First-principles data

1. scheelite-type NaCeMo2O8 (No. 82): HSE06, on the structure from r²SCAN+U, of the electrons alone, at long wavelengths n_max − n_min 0.014, RI 1.937
2. TaBO4 (No. 141): PBE0, of the electrons alone, at long wavelengths n_max − n_min 0.019, RI 2.100